DFT results

crystal & space group & system & method & remark & result \\
\hline
As$_{2}$NaO$_{7}$Sc & No. 5 & V$_\text{O}$ (q = 0) (site 2 of 4), relative to the pure elements, supercell of 33 atoms & LDA & doubtful: it includes the strain energy of another functional's geometry & formation energy 2.5 eV \\
Cd$_{7}$HgS$_{2}$Se$_{6}$ & No. 156 & V$_\text{S}$ (q = 0) (next to 4 Cd), relative to the pure elements, supercell of 32 atoms & r2SCAN+D3(BJ) & doubtful: it includes the strain energy of another functional's geometry & formation energy 3.5 eV \\
ScCu$_{2}$AlGa$_{2}$ intermetallic & No. 66 & - & PBEsol & - & volume 15 Å^3/atom \\
C$_{3}$NTi$_{2}$Zr$_{2}$ & No. 166 & (11$\bar{2}$0) facet, film thickness 6.3 Å & LDA & - & calculated energy gap 0.0 eV \\
Hf2TaAg & Ama2 & - & PET-OMAD-S (machine-learned potential) & - & volume 19 Å^3/atom \\
NaBi2TaO6 & R3 & W substituting for Ta, 1 in 4 & r2SCAN+D3(BJ) & - & total magnetic moment per cell 1 Bohr magnetons \\
I$_{3}$NbSe & No. 15 & Cl$_\text{Se}$, 1 of 8 replaced & r2SCAN+D3(BJ) & - & unit cell dimension a 7.169 Å; unit-cell edge length b 13.98 Å; c-axis length 13.76 Å; average nearest-neighbor distance at the 3-coordinate dopant site 2.621 Å; volume change per atom 0.013 % \\
CrCo4 & I4/m & (001) surface, 3.4 Å film & PBEsol & doubtful: the cells may be in different spin or electronic states, so their differences needn't come from the stated change & specific surface energy 3.4 J/m^2 \\
hafnium nickel aluminum antimonide Hf$_{2}$Ni$_{2}$AlSb & No. 122 & (010) facet, film thickness 10.5 Å & r2SCAN+rVV10 & - & ionisation energy 4.2 eV \\
NiAuIn$_{4}$ intermetallic & No. 123 & H$_\text{i}$ (q = 0), relative to the pure elements, supercell of 24 atoms & AM05 & doubtful: it includes the strain energy of another functional's geometry & formation energy 0.1 eV \\
lanthanum iodide La$_{2}$I$_{5}$ & No. 11 & (010) facet, film thickness 8.6 Å & PBEsol & - & ionisation energy 3.6 eV \\
tantalum tungsten aluminum carbide Ta$_{5}$WAl$_{2}$C$_{4}$ & No. 164 & B$_\text{i}$ (q = 0), 48 atoms/cell & HSE12 & - & DOS near E$_{F}$ (about ±0.4 eV) 0.243 states/eV per atom \\